{"compound": "MgSnF6", "space_group": "R-3", "method": "DFT-LDA", "remark": "doubtful: it includes the strain energy of another functional's geometry", "heat of formation [eV atom⁻¹]": -3.09}
{"compound": "scandium indium oxide Sc3InO", "space_group": "#47", "method": "optB88-vdW", "remark": "doubtful: it includes the strain energy of another functional's geometry", "heat of formation [eV atom⁻¹]": -1.61}